DFT results

Q: What does ωB97M-V//r²SCAN+rVV10 give for the reaction O-H* + (O)2AlMe* → (O)3Al* + CH4 (later ligand exchange; following O-H* + AlMe3 → O-AlMe2* + CH4 and then O-H* + O-AlMe2* → (O)2AlMe* + CH4; the grafted Al is bonded to two O and one OH of the surface) on amorphous SiO2 with 4.1 OH groups per square nanometer (A = 1.45 nm² per surface cell) (remark: not checked against measurements; one patch of a glass that a learned potential made)?
A: The reaction energy to the separated products is 0.08 eV.

Task: estimate the DD-RSH-CAM result for a Si interstitial defect in ordered Sc0.125Al0.875N (space group No. 8) (chemically ordered alloy) (remark: a lower state may be missing; the guest may have taken a host atom's site; a charge may not be stable; this method missed its lab check on levels).
Answer: zero-phonon line energy E_ZPL for capture of a hole by the defect with charge +3 3.01 eV, E_rel (h⁺ capture at q = +3) 0.86 eV, ⟨ħω⟩ (h⁺ capture, initial q = +3) 80 meV, S (Huang–Rhys, lower bound) for h⁺ capture at q = +3 10.8, classical energy barrier for hole capture by multiphonon emission at charge +3 1.33 eV and luminescence peak if a centre of charge +3 captures a hole radiatively 2.14 eV

Task: estimate the harmonic transition-state theory on RPBE//rev-vdW-DF2 result for the bimolecular surface step on Al/Ni-terminated NiAl(110) that takes Ni(tmeda)Cl2* + Al(C2H5)2* to Ni(tmeda)Cl* + Al(C2H5)2Cl* (tmeda: tetramethylethylenediamine) (remark: further bonds break past the saddle).
Answer: lg(k_f/s⁻¹) at 200 °C, site-normalised, unit coverages 6.6, lg(k_f/s⁻¹) at 300 °C, site-normalised, unit coverages 7.5, lg(k_f/s⁻¹) at 400 °C, site-normalised, unit coverages 8.2 and log10 of the backward rate constant in site⁻¹ s⁻¹ at 300 °C and unit coverages 1.6

Q: What does r²SCAN on PBEsol geometries give for molybdenum atoms randomly occupying silicon lattice sites in moly disilicide (MoSi2) (space group No. 139) (12.2 defects per 100 lattice sites, i.e. 18% of the Si sublattice) (remark: run without spin, though such a defect may be magnetic; a cell changed shape, which a film might not allow)?
A: The rough proportion of the projected density of states (PDOS) at the Fermi energy due to molybdenum is 92 % and the rough proportion of the projected density of states (PDOS) at the Fermi energy due to silicon is 8 %.

Task: estimate the r²SCAN+rVV10//rev-vdW-DF2 result for the surface reaction C5H5* → cyclo[CCHCHCHCH]* + H* over Ru(10-15) (remark: the same calculation in rev-vdW-DF2 missed its lab check).
Answer: E_TS − E_IS, with the adsorbed reactant as initial state 0.29 eV

Task: estimate the DD-PBE0 result for one Cl atom replacing one O atom in amorphous Ga-Zn oxide (Ga:Zn atomic ratio 2:1) (O site originally coordinated by two Ga (1.85, 2.03 Å) and two Zn (2.12, 2.15 Å), Fermi level at the CBM, relative to ½Cl2 and ½O2) (remark: a learned potential made the glass; not checked against measurements; one site in one model).
Answer: E^f (q = +1) 2.54 eV and E^f (q = -1) 2.21 eV

Task: estimate the B3LYP-D4/C-PCM result for the second transition state in the aqueous cleavage of the Si-N bond of Si(NH2)2F-NHSiH3 (a cluster model of silicon nitride) by HF2⁻ (no further explicit waters, etchant at 1 mol/L, associative path; at this point: H transfer).
Answer: Si–N distance to the leaving group 1.779 Å and magnitude of the imaginary vibrational frequency 434 cm^-1

Task: estimate the RPBE result for Ag substituting for Al at the Σ5 (310)[001] symmetric tilt grain boundary in CsCl-type RuAl (one solute atom per 0.84 nm²) (remark: not checked against measurements).
Answer: Rice-Wang change in work of separation per solute atom, solute left in its as-cleaved position (negative if embrittling) -0.28 eV

Q: What does r2SCAN give for beta-tantalum heminitride (relaxed using the r2SCAN functional)?
A: The G/A (ballistic) across (0001) is 0.624 ×10¹⁵ S/m², the G/A (ballistic) across (10-10) is 0.349 ×10¹⁵ S/m², the G/A (ballistic) across (11-20) is 0.357 ×10¹⁵ S/m² and the G/A (ballistic) across (10-11) is 0.484 ×10¹⁵ S/m².

Q: What does r2SCAN give for an O atom (bonded to 1 In, 1 Ga and 2 Zn; to 2 In and 1 Ga without the defect; 3.25 Å from the defect) at interstitial H (charge -1; as a hydroxyl; nearest metals Zn at 2.4 Å, Ga at 2.4 Å, Ga at 2.8 Å, Ga at 3.4 Å and Ga at 3.6 Å) in a-InGaZnO4 cooled at a rate of 270 × 10¹² K/s (remark: such values missed their lab check; a learned potential made the glass; metals trap two of the electrons, and in HSE06 such forms are almost never as stable as charge +1; includes a lasting rearrangement of the glass; the sign means little, as η is near 1)?
A: The NQCC C_Q for ¹⁷O is -4.03 MHz and the asymmetry parameter of the nuclear quadrupole interaction is 1.

Task: estimate the r²SCAN ΔSCF on r²SCAN+rVV10 geometries result for an N atom (bonded to N and O) of intact adsorbed N2O on amorphous HfO2 bearing 6.7 OH groups per square nanometer (surface coverage 0.84 nm⁻²) (remark: its lab check passed, but had no case like this; one small patch, and a learned potential made the glass; less sure, as electrons probably drifted into a level that the hole pulls down; functionals disagree widely).
Answer: N 1s binding energy (referenced to the vacuum level of the adsorbate-free surface, calibrated to one measured line) 410.48 eV

Task: estimate the LDA result for perovskite-structured BaTiO3 (monoclinic Cm-phase film, (111) orientation, biaxial strain of +2%) (remark: not checked against measurements).
Answer: theoretical bandgap 2.29 eV